## Li3Ba2NbN4 in C2/c, (001) surface, 19.1 Å film
DFT-HSE06 results
ionization potential: 3.47 eV

## α-TeO2, (101)-oriented surface, 12.2 Å thick film
DFT-PBEsol results
ionization potential: 6.13 eV

## PbSnSe2, neutral Pb-on-Sn antisite in a sheet, 36-atom cell
r2SCAN+rVV10 results
remark: doubtful
ionization potential: 5.99 eV

## ZrGeO4 in P21/c, (010)-oriented surface, 9.3 Å thick film
WC results
ionization potential: 7.57 eV

## NbSe2IBr in P-1, free-standing 2D crystal, 1-layer-thick film
rVV10 results
ionization potential: 5.31 eV

## Sn2PbTe3 in Immm, (010)-oriented surface, 9.5 Å thick film
HISS+SOC results
ionization potential: 4.47 eV

## scheelite-type VScO4 in I41/a, (001)-oriented surface, 10.6 Å thick film
DFT (LDA) results
ionization potential: 8.12 eV

## MnCs2F2Cl4 in I4/mmm, (100)-oriented surface, 13.8 Å thick film
DFT-PBEsol results
ionization potential: 6.57 eV

## Zn2CdO3 in I4/mmm, (110)-oriented surface, 6.7 Å thick film
DFT-r2SCAN results
ionization potential: 5.07 eV

## Bi2Pb2S5 in P-3m1, free-standing 2D crystal, 1-layer-thick film
DFT-HSE06 results
ionization potential: 6.53 eV

## FeNaFr2Cl6 in Fm-3m, (110)-oriented surface, 14.6 Å thick film
DFT-PBEsol results
ionization potential: 5.95 eV

## CsTlCu2Cl4 in I222, (010) surface, 7.9 Å film
vdW-DF2 results
ionization potential: 6.36 eV